Computed values

When tetragonal Ag₃SiO₄ (space group No. 129) is calculated with DFT-r2SCAN, the net magnetization is 0.10 μ_B/atom.
We ran DFT-r2SCAN on hexagonal Si₄O₇Te (space group No. 190) and found that its atomic volume is 20.4 Å³/atom.
When tetragonal Sc₂WRu₅B₂ (space group No. 127) is calculated with DFT-r2SCAN, the rigidity modulus is 123 GPa and the Young's modulus is 317 GPa.
When orthorhombic La₂O₃ (space group No. 60) is calculated with DFT-r2SCAN, the net magnetization is 0.00 μ_B/atom.
We ran r2SCAN+U on monoclinic MoO(AsO₄) (space group No. 9) and found that its net magnetization is 0.00 μ_B/atom.
We ran r2SCAN+U on tetragonal Cu₂ThO₄ (space group No. 88) and found that its largest atomic magnetic moment is 0.65 μB, its magnetisation μ_0M is 0.00 T and its lowest energy among non-FM spin configurations, referenced to FM is -8 meV per magnetic atom.
When the (001) facet of orthorhombic HfNi (space group No. 62) (no spin) is calculated with DFT-r2SCAN, the WF is 3.84 eV.
We ran DFT-r2SCAN on the (331) facet of cubic CoAl₂ (space group No. 225) (no spin) and found that its surface energy σ is 1.70 J m⁻².
When cubic Tl₂Pt₂O₇ (space group No. 227) is calculated with DFT-r2SCAN, the density is 11.43 g cm⁻³, the ΔE vs. competing phases is -155 meV atom⁻¹ and the cohesive energy is 4.04 eV atom⁻¹.
When hexagonal FrTh₂As₃ (space group No. 194) is calculated with r2SCAN+rVV10, the bulk modulus B_0 is 51 GPa.
When tetragonal Ni₂ZnSi₃ (space group No. 115) (no spin) is calculated with DFT-r2SCAN, the theoretical energy gap is 0.00 eV.
When orthorhombic BaCu₂O₄ (space group No. 65) is calculated with r2SCAN+rVV10, the E_form is -1.47 eV atom⁻¹.
We ran DFT-r2SCAN on hexagonal PmAlO₃ (space group No. 194) (remark: 4f moments left out) and found that its net magnetization is 0.00 μ_B/atom.
When Rb4HfO2(O2)2 (space group P21212) is calculated with HSEsol, the net magnetization is 0.00 μ_B/atom.
We ran DFT-r2SCAN on the (310) facet of cubic MnAl₁₂ (space group No. 204) and found that its F adsorption energy (r2SCAN) is -1.92 eV.
We ran DFT-r2SCAN on cubic Ba₂YOsO₆ (space group No. 225) and found that its E_form is -2.78 eV atom⁻¹.
We ran r2SCAN+U+rVV10 on monoclinic SrV₂F₁₂ (space group No. 15) and found that its bulk modulus B_0 is 20 GPa.
When V3C2As2 (space group P63/mmc) is calculated with DFT-r2SCAN, the net magnetization is 0.00 μ_B/atom.
When tetragonal CsTa₃Ni₄Sb₂ (space group No. 129) is calculated with r2SCAN+rVV10, the non-dispersion part of the exfoliation energy is 17.2 meV/Å².
We ran DFT-r2SCAN on tetragonal Sr₄Ca₉Cd₄O₁₇ (space group No. 123) and found that its density is 4.62 g cm⁻³, its ΔE vs. competing phases is 118 meV atom⁻¹ and its cohesive energy is 4.90 eV atom⁻¹.
When orthorhombic Fe₆AlTe₃ (space group No. 63) is calculated with DFT-r2SCAN, the density is 6.32 g cm⁻³, the ΔE vs. competing phases is 280 meV atom⁻¹, the cohesive energy is 3.74 eV atom⁻¹ and the Fermi-level density of states is 0.45 per eV per atom.
We ran DFT-HSE06 on tetragonal MgZn₄Se₅ (space group No. 119) and found that its theoretical energy gap is 2.65 eV.
We ran r2SCAN+rVV10 on cubic Ba₂La₂Sb₃ (space group No. 199) and found that its rigidity modulus is 25 GPa and its Young's modulus is 64 GPa.
When BaSc5Ru4 (space group P4/nmm) is calculated with DFT-r2SCAN, the theoretical energy gap is 0.00 eV.
When Sr2(CN2)F2 (space group P-3m1) is calculated with DFT-HSE06, the theoretical energy gap is 5.05 eV.
We ran DFT-r2SCAN on the (100) surface of CaB2O4 (space group P21) and found that its surface energy σ is 0.83 J m⁻².
When triclinic Sc₃Zr₆C₈ (space group No. 1) is calculated with DFT-r2SCAN, the E_form is -0.86 eV atom⁻¹.
When rhombohedral Pb₂₁CoV₇O₃₂(PO₄)₆ (space group No. 146) is calculated with r2SCAN+rVV10, the density is 7.53 g cm⁻³ and the ΔE vs. competing phases is 27 meV atom⁻¹.
We ran DFT-r2SCAN on the (111) surface of CaCu9In2 (space group P4/mbm) and found that its surface energy σ is 1.35 J m⁻².
When Ti2Mn2GeAs (space group Pmc21) is calculated with DFT-r2SCAN, the E_form is -0.66 eV atom⁻¹.
When the (001) facet of tetragonal Nb₅Si₂S₄ (space group No. 140) is calculated with DFT-r2SCAN, the surface energy σ is 0.01 J m⁻².
We ran DFT-r2SCAN on hexagonal Ca₂Sm₃Pt₃ (space group No. 193) (remark: 4f moments left out) and found that its net magnetization is 0.00 μ_B/atom.